Calculated properties

Crystal; Theory; Remark; Adatom adsorption energy at the lower step edge, referenced to the isolated atom (negative if bound) [eV]
single Ir adatom at an A-type step on Ir(111) with W in every other edge site; RPBE; "the same calculation in r2SCAN+rVV10 missed its lab check on metal adatoms; the added element's arrangement is assumed"; -6.555
Pt/Pt(111), single adatom at an A-type step; GGA-PBEsol; the same calculation in r2SCAN+rVV10 missed its lab check on metal adatoms; -6.033